(100)-oriented orthorhombic Hf0.5Zr0.5O2 on amorphous SiO2, Hf atom (bonded to 6 O at 2.10 to 2.34 Å and 1 Si at 2.83 Å; 1.9 Å from the defect's centre; 1.3 Å into the orthorhombic Hf0.5Zr0.5O2 from the interface) at an O vacancy (charge -1; spin moment 1 μB; 0.3 Å into the orthorhombic Hf0.5Zr0.5O2 from the interface) in a stack | PBEsol ΔSCF on HSE06 geometries (remark: atoms' shifts narrowly missed their lab check; one small model of the interface; the alloy is an ordered stand-in; the frozen core made Hf's shifts 21% too large in test molecules) | initial-state part of the Hf 4f shift (relative to the mean line inside the orthorhombic Hf0.5Zr0.5O2 without the defect): -0.40 eV | final-state (screening) part of the Hf 4f shift (relative to the mean line inside the orthorhombic Hf0.5Zr0.5O2 without the defect): -0.50 eV
monoclinic HfO2, iridium in an interstitial position (Ir(i)), charge -1, atom: Hf with 7 O at 2.05 to 2.37 Å and 1 Ir at 2.63 Å, 2.6 Å from the defect | r2SCAN ΔSCF (remark: such values missed their lab check, which had only other elements; the frozen core may make Hf's shifts 10 to 20% too large) | initial-state part of the Hf 4f shift (relative to the perfect crystal): -0.44 eV